Simulation summary

- WCl3 adsorbed on Si-terminated tetragonal WSi2(112): optB88-vdW//rev-vdW-DF2 (remark: the same calculation in rev-vdW-DF2 missed its lab check) ΔE_ads (negative for stable adsorption) -5.13 eV, formation energy, ΔE_form, using solid W, HCl gas and H₂ gas as references -3.47 eV
- HBr-treated Al₂O₃(0001) (alpha phase, bare before treatment, 2.9 molecules adsorbed per nm²), in-plane supercell area: 1.37 nm2: HSE06//r²SCAN+rVV10 E_VBM − E_vac for the upper half of the slab -8.15 eV, local LUMO energy in the slab's upper half (vacuum level as zero) -2.58 eV
- reaction MoO2(acac)2(g) + 1/3 HCOOH(g) → Mo(s) + 11/3 CH3CHO(g) + 3 CO(g), acac: acetylacetonate: ωB97M-V with measured sublimation enthalpies (remark: this method missed its lab check) 298 K reaction enthalpy 3.67 eV
- Si₂N₂O [No. 36], oxygen vacancy (V_O), total magnetization (μB): 0 for q = +2, 1 for q = +1: DD-r²SCAN (remark: one charge is never the lowest (negative U)) double donor level (2+/+) above Ev 2.55 eV, double donor level (2+/+) below Ec 5.50 eV
- amorphous In-Ga-O with In:Ga = 1:1, Ga atom (bonded to 4 O; 2.80 Å from the defect) at an O vacancy holding one H (charge +1; as H on metal; the missing O was bonded to 1 In and 2 Ga; nearest metals Ga at 1.7 Å, In at 2.2 Å, Ga at 2.8 Å, In at 3.4 Å and Ga at 3.6 Å): LAK on r²SCAN geometries (remark: such values missed their lab check; a learned potential made the glass; includes a lasting rearrangement of the glass) ⁷¹Ga quadrupole coupling constant (C_Q) -27.5 MHz
- product complex of the gas-phase reaction Al(CH3CH(CH3)O)(CH3)2 + SiH(OSiH3)3 → AlH(CH3CH(CH3)O)(CH3) + Si(CH3)(OSiH3)3, singlet; second reactant: a molecular model of a hydride; surface modeled: silica: r²SCAN-D4//ωB97X-D3(BJ) (remark: not checked against measurements) enthalpy at 298 K with respect to the infinitely separated reactants -110.8 kJ mol⁻¹
- non-crystalline SiO₂ with 1 mol of OH per 6 mol of Si (simulation cell Si₃₆O₇₅H₆), reaction Si-OH + HF → Si-F + H2O of one molecule with one Si-OH bond, at one 1.61 Å bond picked as typical, with the attacked Si bonded to 4 O, and the leaving O to 1 H and 1 Si at an angle of 119° to the bond, at the transition state: r²SCAN+rVV10 (remark: the glass is a bond-switching model; a higher saddle may lie on the way) wavenumber of the imaginary mode with the remaining glass immobilised 527 1/cm, d(Si–O) between the attacked and leaving atoms 1.77 Å, Si–F_mol distance at the attacked Si 1.96 Å, F–H distance (F from the molecule, H the transferred atom) 1.24 Å, distance between the leaving-group oxygen and the transferring hydrogen 1.14 Å
- interstitial In in a-SiCN:H with 39 at.% H, q = +2, EF = Eg/2 above the VBM, average of the lowest-energy sites of all cells: DD-PBE0 on r²SCAN geometries (remark: not checked against measurements; the glass is a bond-switching model; charge or spin leaves the guest in some cells; the glass settled further in some cells) E_sol (ref. free In atom) 1.62 eV
- one-monolayer-thick SnS nanosheet adopting the SnS structure type, subjected to -4% biaxial strain, after structural optimization of a polar input geometry: LDA (remark: not checked against measurements; it has no polar well) theoretical energy band gap 1.12 eV
- adsorbed CH₃CHC on Al-terminated RuAl(100): rev-vdW-DF2 smallest bond length between C of the adsorbate and Al of the surface 1.94 Å, smallest bond length between C of the adsorbate and Ru of the surface 2.20 Å, maximum C-C bond length within the adsorbate 1.51 Å, longest C-H bond length in the adsorbate 1.11 Å
- SiH2(NHtBu)2 adsorbed on Ru(0001), with a full layer of H in fcc hollows, molecular adsorbate, areal density 0.63 nm⁻²: r²SCAN+rVV10 (remark: not checked against measurements; at best metastable, as a reacted form is lower in r2SCAN+rVV10) binding energy to the surface (negative if bound) -0.93 eV
- clean (110) facet of W, reaction MoF6 → MoF5* + F* at a full inhibitor layer of acetic acid (bound by AcOH → C2H3O2* + ½ H2; 7.4 per nm²), less one molecule per cell,, 1.48 nm² periodic slab, gas held at 10 Pa: transition-state theory on optB88-vdW//r²SCAN+rVV10 (remark: not checked against measurements; a product has no bond to the surface, and might desorb; each molecule is taken to wait as the bound ion; the adsorbed precursor is ionized, so this holds only at about one per cell; the product can fall back, so it assumes a further step that takes 1 s; with estimated vibrations) log10 of the site-normalised net rate (s⁻¹) at 250 °C, parallel reactions not considered -0.6, log10 of the site-normalised net rate (s⁻¹) at 400 °C, parallel reactions not considered 0.6, log10 of the site-normalised net rate (s⁻¹) at 550 °C, parallel reactions not considered -0.7